First-principles data

With HSE06, on the structure from r2SCANh, we obtain for Tl$_3$TaO$_4$ (Imm2, No. 44) an optical dielectric constant ε$_∞$ calculated with HSE06 of 4.40.

Calculations on SnAs$_4$O$_{12}$ (Pbcn, No. 60) with HSE06, on the structure from r2SCAN yield an optical dielectric constant ε$_∞$ calculated with HSE06 of 2.63.

With HSE06, on the structure from r2SCAN+U, we obtain for TiV$_2$O$_4$ (Fd-3m, No. 227) an optical dielectric constant ε$_∞$ calculated with HSE06 of 5.96.

Calculations on BYF (BaY$_2$F$_8$) (C2/m, No. 12) with HSE06, on the structure from r2SCAN yield an optical dielectric constant ε$_∞$ calculated with HSE06 of 2.37.